With LAK on r²SCAN geometries, we obtain for an O atom (bonded to 1 Ga and 3 Zn; 3.41 Å from the defect) at an O vacancy holding one H (charge -1; as H on metal; the missing O was bonded to 2 Ga and 1 Zn; nearest metals Ga at 1.5 Å, Ga at 1.7 Å, Zn at 2.1 Å, Zn at 3.2 Å and Zn at 3.4 Å) in a-InGaZnO (In:Ga:Zn = 1:1:2) (remark: such values missed their lab check; a learned potential made the glass; metals trap two of the electrons, and in HSE06 such forms are almost never as stable as charge +1) a ¹⁷O quadrupole coupling constant (C_Q) of -1.94 MHz.
Calculations on the (011̄2) surface of hexagonal tungsten monocarbide (space group P6̄m2, no. 187) (WC-type structure, 16.1 Å thick slab, stepped surface, 5.79 × 5.82 Å cell, one of the two faces, C atom 1.44 Å below the topmost atom) with r2SCAN (remark: r2SCAN probably overstates the clean faces' magnetism) yield a Bader charge of -1.37 e and a shortest C-W interatomic distance of 2.103 Å.